DyCo4B (P6/mmm)
functional: DFT-r2SCAN
interband part of Im ε(ω) at a photon energy of 3 eV: 14
interband part of Im ε(ω) at a photon energy of 5 eV: 6.7

V8Co (I4/mmm)
functional: DFT-r2SCAN
nearest-neighbour bond length d(V–Co): 2.54 Å
shortest V–V bond length: 2.55 Å